Simulation summary

Task: estimate the PBE0-D3(BJ)/SMD//B3LYP-D4 result for the aqueous cleavage of the Si-H bond of Si(OSiH3)3-H (a cluster model of silicon's native oxide) by HF with HCl (explicit solvation by 3 extra waters, 1 molar etchant in preassociated form, associative channel) (remark: this method missed its lab check).
Answer: Gibbs free energy of the reactant complex relative to the separated reactants at 25 °C 36.7 kJ/mol, Gibbs free energy of the first transition state (Si-F bond formation and 3 H transfers) relative to the separated reactants at 25 °C 79.3 kJ/mol, free energy ΔG of the reaction intermediate referenced to infinitely separated reactants (adduct, 25 °C) 52.3 kJ/mol, ΔG(TS2, Si–H cleavage + H transfer) vs. separated reactants at 25 °C 97.2 kJ/mol and relative free energy of the product complex (PC) at 25 °C, with the sum of the isolated reactants set to zero -58.3 kJ/mol

Q: What does r²SCAN-D4/SMD//B3LYP-D4 give for the aqueous cleavage of the In-N bond of [In(OH)3-NH2]⁻ (a cluster model of InN in an alkali) by F⁻ (3 further explicit waters, etchant at 1 mol/L, a path on which the metal first binds the new group) (remark: this method missed its lab check; continuum solvation is poor at so high a charge; includes the metal's uptake of water; the metal may hold too few waters)?
A: The Gibbs free energy of the reactant complex relative to the separated reactants at 25 °C is -29.3 kJ/mol, the ΔG‡(TS1) vs. separated reactants (In–F formation, 25 °C) is -14.6 kJ/mol, the G(intermediate) − G(separated reactants) at 25 °C (bond intact, new non-aqua ligand on the metal) is -35.5 kJ/mol, the Gibbs free energy change ΔG on going from the separated reactants to the second TS (In–N scission) at 25 °C is -8.3 kJ/mol and the relative free energy of the product complex (PC) at 25 °C, with the sum of the isolated reactants set to zero is -22.4 kJ/mol.

Q: What does PBE0-D3(BJ)/SMD//B3LYP-D4 give for the aqueous cleavage of the Hf-O bond of Hf(OH)3-OHf(OH)3 (a cluster model of HfO2) by Cl⁻ (3 further explicit waters, etchant at 1 mol/L, a path on which the metal first binds the new group) (remark: this method missed its lab check; includes the metal's uptake of water; the metal may hold too few waters; forms with a further bridge, which can be much lower, were left out)?
A: The Gibbs free energy of the reactant complex relative to the separated reactants at 25 °C is -62.8 kJ/mol, the ΔG‡(TS1) vs. separated reactants (Hf–Cl formation, 25 °C) is -35.4 kJ/mol, the G(intermediate) − G(separated reactants) at 25 °C (bond intact, new non-aqua ligand on the metal) is -76.8 kJ/mol, the Gibbs free energy change ΔG on going from the separated reactants to the second TS (Hf–O scission) at 25 °C is -20.3 kJ/mol and the relative free energy of the product complex (PC) at 25 °C, with the sum of the isolated reactants set to zero is -30.6 kJ/mol.

Q: What does PBE0-D3(BJ)/SMD//B3LYP-D4 give for aqueous Si–N bond cleavage in SiF$_{3}$-N(SiH$_{3}$)$_{2}$ (Si3N4 cluster model) by H2O with the assistance of HF (3 additional explicit H₂O, etchant at 1 mol L⁻¹, associative reaction path) (remark: this method missed its lab check)?
A: The Gibbs free energy of the reactant complex relative to the separated reactants at 25 °C is 34.2 kJ/mol, the G(TS1) − G(separated reactants) for Si–F bond formation with H transfer at 25 °C is 38.7 kJ/mol, the ΔG for forming the first intermediate, an adduct, from the separate reactants at 25 °C is -3.4 kJ/mol, the relative free energy of the second transition structure (H transfer) at 25 °C, with the sum of the isolated reactants set to zero is 23.4 kJ/mol, the free energy of intermediate 2 (an adduct) with respect to the isolated reactants at 25 °C is 14.5 kJ/mol and the relative Gibbs energy of the third transition state (Si-O bond formation, 25 °C, separated reactants = 0) is 24.7 kJ/mol.

Task: estimate the PBE0-D3(BJ)/SMD//B3LYP-D4 result for the wet chemical oxidation of the Si-Ge bond in SiGe (cluster model Si(OH)$_{3}$-GeH$_{3}$) by HO$_{2}$⁻ in water (explicit solvation by 3 extra waters, 1 molar etchant, oxidation in more than one elementary step) (remark: this method missed its lab check).
Answer: Gibbs free energy of the reactant complex relative to the separated reactants at 25 °C -22.3 kJ/mol, ΔG‡(TS1) vs. separated reactants (Si–O formation, 25 °C) 23.1 kJ/mol, free energy ΔG of the reaction intermediate referenced to infinitely separated reactants (adduct, 25 °C) 3.7 kJ/mol, Gibbs free energy of TS2 (Ge–O bond formation, Si–Ge and O–O bond cleavage, H transfer) relative to the separated reactants at 25 °C 12.4 kJ/mol and relative free energy of the product complex (PC) at 25 °C, with the sum of the isolated reactants set to zero -453.6 kJ/mol

Q: What does r²SCAN-D4/SMD//B3LYP-D4 give for aqueous Si–N bond cleavage in Si(NH$_{2}$)$_{2}$F-N(SiH$_{3}$)$_{2}$ (Si3N4 cluster model) by H2O with the assistance of H$_{3}$PO$_{4}$ (3 additional explicit H₂O, etchant at 1 mol L⁻¹, associative reaction path) (remark: this method missed its lab check)?
A: The Gibbs free energy of the reactant complex relative to the separated reactants at 25 °C is 17.0 kJ/mol, the ΔG‡(TS1) vs. separated reactants (Si–O formation, 25 °C) is 23.9 kJ/mol, the ΔG for forming the first intermediate, an adduct, from the separate reactants at 25 °C is -2.2 kJ/mol, the free energy of intermediate 2 (an adduct) with respect to the isolated reactants at 25 °C is -23.2 kJ/mol, the G$_{rel}$ of the 3rd TS (H transfer, T = 25 °C, zero at separated reactants) is -21.4 kJ/mol and the ΔG(INT3, adduct) vs. separated reactants at 25 °C is -48.6 kJ/mol.

Task: estimate the ωB97M-V/C-PCM//B3LYP-D4 result for the reaction in water of the H$_{2}$F$_{3}$⁻ anion with the silicon nitride model compound Si(OH)$_{3}$-NH$_{2}$ to break the Si–N bond (3 additional explicit H₂O, etchant at 1 mol L⁻¹, associative reaction path) (remark: this method missed its lab check).
Answer: Gibbs free energy of the reactant complex relative to the separated reactants at 25 °C 0.3 kJ/mol, G(TS1) − G(separated reactants) for Si–F bond formation with H transfer at 25 °C 22.2 kJ/mol, free energy ΔG of the reaction intermediate referenced to infinitely separated reactants (adduct, 25 °C) -35.4 kJ/mol, Gibbs free energy change ΔG on going from the separated reactants to the second TS (Si–N scission) at 25 °C -27.3 kJ/mol and relative free energy of the product complex (PC) at 25 °C, with the sum of the isolated reactants set to zero -70.7 kJ/mol

Q: What does LC-ωPBE-D3(BJ)/SMD//B3LYP-D4 give for Si–C scission (cluster: SiF$_{3}$-CH$_{3}$, model for: low-k OSG, etchant: HF, solvent: water) (3 additional explicit H₂O, etchant at 1 mol L⁻¹, associative reaction path) (remark: this method missed its lab check)?
A: The Gibbs free energy of the reactant complex relative to the separated reactants at 25 °C is 32.7 kJ/mol, the Gibbs free energy of the first transition state (Si-F bond formation and 2 H transfers) relative to the separated reactants at 25 °C is 47.1 kJ/mol, the free energy ΔG of the reaction intermediate referenced to infinitely separated reactants (adduct, 25 °C) is 29.9 kJ/mol, the Gibbs energy of the second transition state relative to the separated reactants (Si-O forms, Si-C breaks and 2 H transfers, 25 °C) is 141.8 kJ/mol and the relative free energy of the product complex (PC) at 25 °C, with the sum of the isolated reactants set to zero is -63.3 kJ/mol.

Q: What does ωB97M-V/C-PCM//B3LYP-D4 give for the aqueous-phase F⁻ attack that cleaves the Si–N bond of the SiN_x model cluster Si(NHSiH$_{3}$)$_{2}$F-NHSiH$_{3}$ (3 additional explicit H₂O, etchant at 1 mol L⁻¹, associative reaction path) (remark: this method missed its lab check)?
A: The Gibbs free energy of the reactant complex relative to the separated reactants at 25 °C is 26.3 kJ/mol, the G(TS1) − G(separated reactants) for Si–O bond formation with H transfer at 25 °C is 65.0 kJ/mol, the ΔG for forming the first intermediate, an adduct, from the separate reactants at 25 °C is 37.6 kJ/mol, the ΔG(TS2, 2 H transfers) vs. separated reactants at 25 °C is 72.5 kJ/mol, the free energy of intermediate 2 (an adduct) with respect to the isolated reactants at 25 °C is 36.5 kJ/mol and the relative Gibbs energy of the third transition state (Si-F bond formation, 25 °C, separated reactants = 0) is 77.1 kJ/mol.

Task: estimate the r²SCAN-D4/SMD//B3LYP-D4 result for the aqueous cleavage of the Si-O bond of Si(OSi(OH)3)2F-OSi(OH)3 (a cluster model of SiO2) by water (helped by H3PO4) (3 additional explicit H₂O, etchant at 1 mol L⁻¹, associative reaction path) (remark: this method missed its lab check).
Answer: Gibbs free energy of the reactant complex relative to the separated reactants at 25 °C -3.9 kJ/mol, ΔG for forming the first intermediate, an adduct, from the separate reactants at 25 °C 47.7 kJ/mol, free energy of intermediate 2 (an adduct) with respect to the isolated reactants at 25 °C 57.3 kJ/mol, ΔG(INT3, adduct) vs. separated reactants at 25 °C 51.5 kJ/mol, ΔG(isolated reactants → Si–O cleavage TS4) at 25 °C 52.9 kJ/mol and relative free energy of the product complex (PC) at 25 °C, with the sum of the isolated reactants set to zero 24.9 kJ/mol

Task: estimate the LC-ωPBE-D3(BJ)/SMD//B3LYP-D4 result for the aqueous cleavage of the Ge-Si bond of Ge(SiH3)2(OH)-SiH3 (a cluster model of SiGe) by water (3 further explicit waters, in pure water, direct path with no adduct) (remark: this method missed its lab check).
Answer: Gibbs free energy of the reactant complex relative to the separated reactants at 25 °C 10.7 kJ/mol, Gibbs free energy of the transition state (Ge–O formation, Ge–Si cleavage and H transfer) relative to the separated reactants at 25 °C 174.6 kJ/mol and relative free energy of the product complex (PC) at 25 °C, with the sum of the isolated reactants set to zero 7.3 kJ/mol

Task: estimate the r²SCAN-D4/SMD//B3LYP-D4 result for the breaking of the Si-O bond in a cluster model of SiO$_{2}$, Si(OH)$_{3}$-OSiH$_{3}$, by HF with H$_{3}$O⁺ participation in the aqueous phase (explicit solvation by 3 extra waters, 1 molar etchant in preassociated form, associative channel) (remark: this method missed its lab check).
Answer: Gibbs free energy of the reactant complex relative to the separated reactants at 25 °C 21.4 kJ/mol, G(TS1) − G(separated reactants) for Si–F bond formation with H transfer at 25 °C 60.1 kJ/mol, ΔG for forming the first intermediate, an adduct, from the separate reactants at 25 °C 40.5 kJ/mol, relative free energy of the second transition structure (H transfer) at 25 °C, with the sum of the isolated reactants set to zero 41.0 kJ/mol, free energy of intermediate 2 (an adduct) with respect to the isolated reactants at 25 °C 39.2 kJ/mol and free energy at 25 °C of the third activated complex (cleavage of the Si-O bond) with the separated reactants taken as zero 43.6 kJ/mol

Task: estimate the PBE0-D3(BJ)/SMD//B3LYP-D4 result for the aqueous cleavage of the Si-N bond of SiH-NH at a corner of the cage Si4(NH)6, whose other corners bear H (a cluster model of silicon nitride) by acid hydrolysis with H3O⁺ (3 additional explicit H₂O, etchant at 1 mol L⁻¹, associative reaction path) (remark: this method missed its lab check).
Answer: Gibbs free energy of the reactant complex relative to the separated reactants at 25 °C -18.3 kJ/mol, ΔG for forming the first intermediate, an adduct, from the separate reactants at 25 °C -25.6 kJ/mol, G(TS2) − G(separated reactants) for Si–N bond breaking with H transfer at 25 °C -29.5 kJ/mol and relative free energy of the product complex (PC) at 25 °C, with the sum of the isolated reactants set to zero -121.1 kJ/mol

Task: estimate the ωB97M-V/SMD//B3LYP-D4 result for Si-Si scission by H$_{3}$PO$_{4}$(aq) (Si model cluster: SiH(SiH$_{3}$)$_{2}$-SiH$_{3}$) (3 extra explicit H2O, [etchant] = 1 M, direct route, no adduct) (remark: this method missed its lab check).
Answer: Gibbs free energy of the reactant complex relative to the separated reactants at 25 °C 30.9 kJ/mol, ΔG‡ relative to separated reactants (Si-O forming, Si-Si breaking, 2 H transfers, 25 °C) 146.4 kJ/mol and relative free energy of the product complex (PC) at 25 °C, with the sum of the isolated reactants set to zero -35.2 kJ/mol

Task: estimate the ωB97M-V/C-PCM//B3LYP-D4 result for the reaction in water of the HF$_{2}$⁻ anion with the silicon nitride model compound Si(NH$_{2}$)$_{2}$F-NHSiH$_{3}$ to break the Si–N bond (3 additional explicit H₂O, etchant at 1 mol L⁻¹, associative reaction path) (remark: this method missed its lab check).
Answer: Gibbs free energy of the reactant complex relative to the separated reactants at 25 °C 29.1 kJ/mol, ΔG‡(TS1) vs. separated reactants (Si–F formation, 25 °C) 53.1 kJ/mol, ΔG for forming the first intermediate, an adduct, from the separate reactants at 25 °C -21.1 kJ/mol, ΔG$_{TS2}$ relative to the free reactants (Si-F bond forming, T = 25 °C) 23.1 kJ/mol, free energy of intermediate 2 (an adduct) with respect to the isolated reactants at 25 °C -3.4 kJ/mol and G$_{rel}$ of the 3rd TS (H transfer, T = 25 °C, zero at separated reactants) 16.4 kJ/mol

Q: What does LC-ωPBE-D3(BJ)/SMD//B3LYP-D4 give for the aqueous cleavage of the Si-Cl bond of Si(OSiH3)3-Cl (a cluster model of SiO2 with leftover Cl) by water (pure water, 3 explicit water molecules added, direct reaction, no adduct formed) (remark: this method missed its lab check)?
A: The Gibbs free energy of the reactant complex relative to the separated reactants at 25 °C is 26.2 kJ/mol, the free energy of activation for Si–O bond formation with Si–Cl bond cleavage and 2 hydrogen transfers at 25 °C, measured from the isolated reactants is 50.4 kJ/mol and the relative free energy of the product complex (PC) at 25 °C, with the sum of the isolated reactants set to zero is -8.9 kJ/mol.